{"compound": "Bi₃SSb₃Se₈", "system": "two-dimensional (2D) nanosheet", "method": "PBEsol+D3(BJ)", "remark": "doubtful: it includes the strain energy of another functional's geometry", "energy of mixing from BiSbS3 and BiSbSe3 as such sheets [meV/atom]": -0.571}